Q: What does r²SCAN give for P substituting for Co at the coincidence interface of Si-terminated CoSi2(111) with Si-terminated 3C-SiC(111) (most stable site, one solute atom per 1.10 nm², matched at 9:13 surface cells, rotated by 13.9°, SiC strained by 1.5% and 1.5%) (remark: an idealized interface, with no sites tried inside the SiC)?
A: The nearest Si neighbor distance of the P solute is 2.31 Å, the Bader charge on the P solute atom is -1.82 e and the Voronoi atomic volume of segregated P is 13.3 Å3.